Calculated properties

We ran r²SCAN+SOC on ZrTa2Ge2Si4 (C222) and found that its calculated electronic band gap is 0.00 eV. We ran revTPSS on orthorhombic CGe (I212121) and found that its calculated electronic band gap is 0.00 eV. When cubic ordered Cd0.75Zn0.25S (P-43m) is calculated with PBE0-1/3, the calculated electronic band gap is 3.58 eV. When ZnSiN2 (R-3m) is calculated with PBEsol, the calculated electronic band gap is 2.25 eV. When triclinic TeSe3O (P1) (under biaxial strain of -1% in the (010) plane) is calculated with r²SCAN50, the calculated electronic band gap is 4.47 eV. When orthorhombic Cs2AuCl (Cmcm) (under biaxial strain of +1.2% in the (001) plane) is calculated with HSE06, the calculated electronic band gap is 0.96 eV. When Rb2PdF6 (P-3m1) (on the lattice of K2PdF6) is calculated with HSE06, the calculated electronic band gap is 4.65 eV. When Mg6TaNbN6 (Amm2) is calculated with PBEsol+DMFT, the calculated electronic band gap is 0.00 eV. We ran r²SCAN+SOC on tetragonal Ti4FeNi (P4/mmm) and found that its calculated electronic band gap is 0.00 eV. When hexagonal ordered Ti0.75Zr0.25 (P-6m2) is calculated with r²SCAN-L, the calculated electronic band gap is 0.00 eV. Experimentally, Ti0.75Zr0.25 (alloy, α (hcp), P63/mmc) has a band gap of 0 eV (a metal, no gap). We ran DD-RSH-CAM on Ba2ZnO2Br2 (C2/m) and found that its calculated electronic band gap is 6.63 eV. When hexagonal Mn3Ge (uniaxially strained by -2.25% along [0001], zero transverse strain) is calculated with OFR2, the calculated electronic band gap is 0.00 eV. Experimentally, unstrained Mn3Ge (phase not stated) has a band gap of 0 eV (a metal, no gap). When RbPN2 (Fd-3m) is calculated with MN12-SX, the calculated electronic band gap is 4.55 eV. We ran HSE06 on SrHfO3 (R-3c) and found that its calculated electronic band gap is 5.75 eV. As measured, SrHfO3 (cubic perovskite, Pm-3m) has a band gap of 6.1 eV. We ran LDA on Ti2RuSi2 (Immm) and found that its calculated electronic band gap is 0.00 eV. We ran rVV10 on monoclinic BiPTe2I2 (Pm) and found that its calculated electronic band gap is 0.65 eV. When triclinic Al2TeSBr2 (P-1) is calculated with optB88-vdW, the calculated electronic band gap is 2.76 eV. We ran r2SCAN on orthorhombic CaMnRhAs2 (F222) and found that its calculated electronic band gap is 0.00 eV. We ran optPBE-vdW on Ni2SnPbO6 (R3) and found that its calculated electronic band gap is 0.00 eV. When cubic Zn4OTe3 (P-43m) (under biaxial strain of +1.5% in the (001) plane) is calculated with PBEsol, the calculated electronic band gap is 0.00 eV. We ran LDA on tetragonal CuAu2SbSe4 (I-4) and found that its calculated electronic band gap is 0.00 eV. When rhombohedral SrY2P (R-3m) (using the CaY2P cell parameters) is calculated with HISS+SOC, the calculated electronic band gap is 0.00 eV. We ran HSE06 on monoclinic CsNaK2I4 (P2/m) and found that its calculated electronic band gap is 4.52 eV. When orthorhombic Co2Sn3Pb (Fmm2) (8 GPa) is calculated with HISS+SOC, the calculated electronic band gap is 0.00 eV.